Computed values

SrYScTe4 (space group P2/m), +0.8% biaxial strain in the (001) plane
functional: PET-OMAD-S (machine-learned potential)
E_strained − E_unstrained: 0.833 meV atom⁻¹
average in-plane stress (tensile positive): 0.479 GPa

hexagonal diamond Si, +0.5% [0001] uniaxial strain
functional: LDA
E_strained − E_unstrained: 0.314 meV atom⁻¹
stress along the uniaxial loading direction (positive for tension): 1.024 GPa

tetragonal AlGe2Sb (space group No. 122), +1.6% biaxial strain parallel to (001)
functional: optB86b-vdW
E_strained − E_unstrained: 3.483 meV atom⁻¹
average in-plane stress (tensile positive): 1.276 GPa

monoclinic CSi (space group No. 12), -3.6% [100] uniaxial strain
functional: PBE0
E_strained − E_unstrained: 19.97 meV atom⁻¹
stress along the uniaxial loading direction (positive for tension): -16.65 GPa

tetragonal AlI4Li (space group No. 82), -0.5% biaxial strain parallel to (100)
functional: r2SCAN+D3(BJ)-ATM
E_strained − E_unstrained: 0.108 meV atom⁻¹
average in-plane stress (tensile positive): -0.089 GPa

infinite-layer LaNiO2, -2.4% biaxial strain parallel to (001)
functional: LDA+U
remark: doubtful
E_strained − E_unstrained: 19.05 meV atom⁻¹
average in-plane stress (tensile positive): -10.43 GPa

rhombohedral Br6SrTh (space group No. 148), +2% biaxial strain parallel to (0001)
functional: PET-OMat-S+D3(BJ) (machine-learned potential)
E_strained − E_unstrained: 2.074 meV atom⁻¹
average in-plane stress (tensile positive): 0.421 GPa

hexagonal S2Zr (space group No. 186), -1.5% biaxial strain parallel to (0001)
functional: LDA
E_strained − E_unstrained: 5.330 meV atom⁻¹
average in-plane stress (tensile positive): -2.756 GPa

thortveitite (O7Sc2Si2), -2.4% biaxial strain parallel to (001)
functional: rigid-ion Morse (force field)
E_strained − E_unstrained: 10.57 meV atom⁻¹
average in-plane stress (tensile positive): -6.262 GPa

trigonal HgMg3Se3Te (space group No. 156), (11-20) plane strained biaxially by +2.4%, remaining dimensions unchanged
functional: PBEsol+D3
E_strained − E_unstrained: 10.46 meV atom⁻¹
average in-plane stress (tensile positive): 2.325 GPa

ZrO2 (space group P42/nmc), -2% uniaxial strain along [001]
functional: PET-MAD-S 1.6+D3(BJ) (machine-learned potential)
E_strained − E_unstrained: 4.285 meV atom⁻¹
stress along the uniaxial loading direction (positive for tension): -6.332 GPa

Mg2GeO4 (space group Fd-3m), +1.5% uniaxial strain along [001]
functional: BLYP
E_strained − E_unstrained: 1.402 meV atom⁻¹
stress along the uniaxial loading direction (positive for tension): 2.810 GPa

rhombohedral Au3Cs3P2 (space group No. 166), +0.75% [11-20] uniaxial strain
functional: PBEsol
E_strained − E_unstrained: 0.085 meV atom⁻¹
stress along the uniaxial loading direction (positive for tension): 0.117 GPa

Al3P2As (space group I-4m2), +1% biaxial strain in the (110) plane, other dimensions held
functional: LDA
E_strained − E_unstrained: 2.395 meV atom⁻¹
average in-plane stress (tensile positive): 1.831 GPa

tetragonal Cu2GaInS4 (space group No. 82), -0.75% [110] uniaxial strain
functional: PET-OMAD-S (machine-learned potential)
E_strained − E_unstrained: 0.274 meV atom⁻¹
stress along the uniaxial loading direction (positive for tension): -0.587 GPa

Ta2CoAl3 (space group R-3m), +0.5% uniaxial strain along [11-20]
functional: SevenNet-l3i5 (machine-learned potential)
E_strained − E_unstrained: 0.216 meV atom⁻¹
stress along the uniaxial loading direction (positive for tension): 0.906 GPa

orthorhombic Ni2W (space group No. 71), +2% biaxial strain parallel to (001)
functional: SevenNet-0 (machine-learned potential)
E_strained − E_unstrained: 12.26 meV atom⁻¹
average in-plane stress (tensile positive): 7.890 GPa

W3MoSe8 (space group P-6m2), +2.4% biaxial strain in the (0001) plane, other dimensions held
functional: rVV10
E_strained − E_unstrained: 15.38 meV atom⁻¹
average in-plane stress (tensile positive): 4.572 GPa

hexagonal AlCOSc (space group No. 186), -0.8% [1-100] uniaxial strain
functional: PET-MAD-S 1.6 (machine-learned potential)
E_strained − E_unstrained: 0.644 meV atom⁻¹
stress along the uniaxial loading direction (positive for tension): -2.323 GPa

cubic Ba2O6TaTl (space group No. 225), -1.6% [001] uniaxial strain
functional: PET-OMat-S (machine-learned potential)
E_strained − E_unstrained: 1.878 meV atom⁻¹
stress along the uniaxial loading direction (positive for tension): -2.497 GPa

trigonal BBaBrO3Pb (space group No. 143), +1.2% biaxial strain parallel to (0001)
functional: r2SCAN
E_strained − E_unstrained: 1.666 meV atom⁻¹
average in-plane stress (tensile positive): 0.959 GPa

orthorhombic BiO3Sb (space group No. 33), -1.5% [100] uniaxial strain
functional: r2SCAN
E_strained − E_unstrained: 0.890 meV atom⁻¹
stress along the uniaxial loading direction (positive for tension): -1.051 GPa

K2ThCu2S4 (space group C2/m), +1% biaxial strain in the (100) plane
functional: r2SCAN
E_strained − E_unstrained: 1.200 meV atom⁻¹
average in-plane stress (tensile positive): 0.809 GPa

orthorhombic CdGeLi2Se2Te2 (space group No. 42), -1% biaxial strain parallel to (010)
functional: PET-OMat-S+D3(BJ) (machine-learned potential)
E_strained − E_unstrained: 0.822 meV atom⁻¹
average in-plane stress (tensile positive): -0.516 GPa